[DFT (r2SCAN)] rhombohedral TiW (#146), neutral H(i), W-rich environment, 32 atoms per supercell: ΔEf = -0.68 eV
[hybrid DFT (HSE06)] hexagonal CuNbPt(11-20) slab (#187), 6.5 Å thick: E_vac − EF = 4.73 eV
[DFT (r2SCAN)] SnHgMg2S3Te (Imm2): DOS within ~0.4 eV of EF = 0.136 states/eV per atom
[DFT (r2SCAN)] tetragonal CoFe3 (#139), neutral Va(Fe) (site 2 of 3), simulation box of 32 atoms: DOS within ~0.4 eV of EF = 0.486 states/eV per atom, electron spin polarization in an energy window around EF = -47.69 %, total spin magnetic moment of the cell = 76.19 Bohr magnetons, maximum spin magnetic moment on a single atom = 2.929 Bohr magnetons
[rev-vdW-DF2] monoclinic MoReSe4 (#8), sheet, 1 monolayer: E_vac − EF = 4.59 eV
[hybrid DFT (HSE06)] orthorhombic MgPb2SSe2(010) slab (#44), 11.8 Å thick: nearest-neighbor distance averaged over all atoms = 2.707 Å, z_max − z_min of the slab's atomic positions = 9.356 Å, minimum interatomic distance = 2.619 Å
[TM] PbB2ZrO6 (R-3), Ga substituting for Pb, 1 in 7 (remark: doubtful: it includes the strain energy of another functional's geometry): substitution energy E_sub = 2.02 eV
[DFT (LDA)] triclinic Se10Sn3Ta2 (#2), Bi(Sn) (site 1 of 2), 1 in every 6 substituted: DOS within ~0.4 eV of EF = 0.294 states/eV per atom
[HSEsol] orthorhombic AgAu5Sc6(010) slab (#65), 21.5 Å thick: E_vac − EF = 3.75 eV
[r2SCAN+rVV10] CrB-type BNi, O(B), 1 in every 12 substituted: substitution energy E_sub = 0.87 eV
[DFT-PBEsol] orthorhombic TaTiW2(010) slab (#44), 4.5 Å thick: γ_surf = 2.86 J m-2
[hybrid DFT (HSE06)] tetragonal CaIn5Pd (#123), neutral Va(Pd), 28-atom simulation cell, with respect to the elemental phases (remark: doubtful: it includes the strain energy of another functional's geometry): ΔEf = 2.20 eV
[DFT (r2SCAN)] Ru2CoNiAl4 (I4/mmm), (100) surface, 4.2 Å film: γ_surf = 2.39 J m-2
[r2SCAN+SOC] alpha-Cl4Th(101) slab, 11.5 Å thick: γ_surf = 0.14 J m-2
[DFT (r2SCAN)] triclinic AsBiMnO5 (#2), Al(Mn), 1 in every 4 substituted: lattice parameter a = 5.311 Å, unit cell dimension b = 6.811 Å, c lattice constant = 7.004 Å, mean dopant–neighbour distance over the 6 closest atoms = 1.936 Å, relative variation of the volume per atom = -1.868 %
[DFT-PBEsol] trigonal Fe2Ni7(0001) slab (#162), 6.0 Å thick: E_vac − EF = 5.08 eV
[TM] TaNiP (Pnma), (010) surface, 7.1 Å film: computed bandgap energy = 0.00 eV
[hybrid DFT (HSE06)] tetragonal AuBr6Cs2Cu(100) slab (#139), 15.1 Å thick: nearest-neighbor distance averaged over all atoms = 2.681 Å, z_max − z_min of the slab's atomic positions = 15.21 Å, minimum interatomic distance = 2.260 Å
[hybrid DFT (HSE06)] wolframite-type InNbO4(010) slab, 11.6 Å thick: nearest-neighbor distance averaged over all atoms = 1.929 Å, z_max − z_min of the slab's atomic positions = 10.20 Å, minimum interatomic distance = 1.852 Å
[r2SCAN+rVV10] PbPo (Fm-3m), (110) surface, 11.6 Å film: VBM depth below vacuum = 4.59 eV
[HSE06+D3] triclinic KC2N5H4O6 (#1): lattice parameter a = 4.649 Å, unit cell dimension b = 6.155 Å, c lattice constant = 7.808 Å, D_calc = 1.849 g/cc, nearest-neighbor distance averaged over all atoms = 1.252 Å, average spacing between adjacent layers = 4.938 Å
[r2SCAN+D3(BJ)] trigonal Se2TaTe2Zr (#164), Nb(Ta), dopant: Nb, 8.33% (remark: doubtful: the cells may differ in a second way, such as a distortion that only some of them made, so their differences needn't come from the stated change): DOS within ~0.4 eV of EF = 0.372 states/eV per atom
[hybrid DFT (HSE06)] orthorhombic Ba2CuGe3 (#69), neutral Va(Ba) (next to 2 Cu and 10 Ge), 24-atom simulation cell, with respect to the elemental phases (remark: doubtful: it includes the strain energy of another functional's geometry): ΔEf = 3.53 eV
[hybrid DFT (HSE06)] RhSiTi, (100) film, film thickness ~12 Å: E_vac − EF = 3.34 eV